crystal	space group	system	method	computed bandgap [eV]
triclinic C10H2F4O2Te	P-1	-	r²SCAN+D3(BJ)	2.9
Pt3HfTeSe7	P3m1	at 1 GPa	HSEsol	0.0